DFT-PBEsol predicts that a neutral Sb antisite on the vanadium site in VPd$_{6}$Sb [P4/mmm] (supercell size: 32 atoms) has a near-Fermi-level density of states (DOS, window half-width ≈ 0.4 eV) of 0.740 states/eV per atom, a spin polarization ratio near the Fermi energy of 37.82 %, a total spin magnetic moment of the cell of 4.793 μB and a highest spin moment of any atom of 1.491 μB.
SevenNet-l3i5 (machine-learned potential) gives Nb substituting for Sb (6-fold site) in Sb$_{4}$Te$_{3}$ [R$\bar{3}$m] (substitution level 1/28) a substitutional energy of -0.02 eV.